Simulation summary

crystal	symmetry	system	theory	remark	result
Mo2SSeTe2	-	sheet	DFT (PBEsol)	doubtful	valence band maximum below the vacuum level 5.12 eV
tetragonal RbKLi2Se2 (rubidium potassium lithium selenide)	P4mm	arsenic on the selenium site (site 2 of 2), 1 out of 8	DFT-LDA	-	calculated widest gap in the density of states around E_F 1.625 eV; calculated electronic gap between occupied and empty levels 0.000 eV